Calculated properties

According to r2SCAN+rVV10, the reaction Si-O + HF → Si-F + H-O of one molecule with one Si-O bond in Si₄₄O₆₆ model of amorphous SiOₓ with x = 1.5 (at one 1.65 Å bond picked for a low transition state, with the attacked Si bonded to 3 O and 1 Si, and the leaving O to 2 Si at an angle of 136° to the bond, with the molecule beside it, before it reacts) (remark: the glass is a bond-switching model) has a net Bader charge of the silicon atom under attack of 2.22 e, a Bader charge of the leaving oxygen of -1.63 e, a Bader charge of the molecule-derived F of -0.80 e and a net atomic charge of the transferred H from Bader analysis of 0.76 e.
According to r2SCAN+rVV10, the reaction Si-CH3 + H2S → Si-SH + CH4 of one molecule with one Si-CH3 bond in hydrogenated amorphous silicon carbon nitride (SiCN:H) with 39 at.% H (model composition Si₃₆N₂₂C₂₈H₅₄) (at one 1.87 Å bond picked as typical, with the attacked Si bonded to 1 H and 3 C, and the leaving C to 3 H and 1 Si at angles of 105°, 113° and 114° to the bond, at the transition state) (remark: the glass is a bond-switching model; the highest of 2 saddles) has a net Bader charge of the silicon atom under attack of 2.59 e, a Bader charge of the leaving carbon of -0.29 e, a Bader charge of the molecule-derived S of -0.60 e and a net atomic charge of the transferred H from Bader analysis of 0.17 e.
According to r2SCAN+rVV10, the reaction Si-O + H2O → Si-OH + H-O of one molecule with one Si-O bond in amorphous SiOₓ with x = 1.75 (modelled as Si40O70) (at one 1.62 Å bond picked as typical, with the attacked Si bonded to 4 O, and the leaving O to 2 Si at an angle of 127° to the bond, with the molecule beside it, before it reacts) (remark: the glass is a bond-switching model) has a net Bader charge of the silicon atom under attack of 3.25 e, a Bader charge of the leaving oxygen of -1.63 e, a Bader charge of the molecule-derived O of -1.24 e and a net atomic charge of the transferred H from Bader analysis of 0.60 e.
At the r2SCAN+rVV10 level, the reaction Si-H + CH3OH → Si-OCH3 + H2 of one molecule with one Si-H bond in hydrogenated amorphous silicon nitride (SiN:H) with 20% H (modelled as Si44N62H26) (at one 1.47 Å bond picked as typical, with the attacked Si bonded to H at 1.47, N at 1.69, N at 1.70 and N at 1.71 Å, and the leaving H to 1 Si, in the product) (remark: the glass is a bond-switching model) shows a net Bader charge of the silicon atom under attack of 3.15 e and a Bader charge of the molecule-derived O of -1.38 e.